## InPt6Sc in P4/mmm
r²SCAN results
mean atomic volume: 16.0 Å^3/atom

## Ni16Zr3Tm5As12 in P-62m
r²SCAN results
mean atomic volume: 14.9 Å^3/atom